Simulation summary

Crystal  Space group  Case  Theory  Result
Zr4AuAs  P4/mcc, tetragonal  Sc substituting for Zr, on 1 of 16 sublattice sites  DFT (r2SCAN)  cell parameter a 6.656 Å; unit-cell parameter c 5.555 Å; average distance from the dopant site to its 5 nearest neighbors 2.874 Å; ΔV/V (per-atom volumes) 0.050 %
SrCa3Zr4O12  Pm  -  MS0  median energy of optical transitions 8.843 eV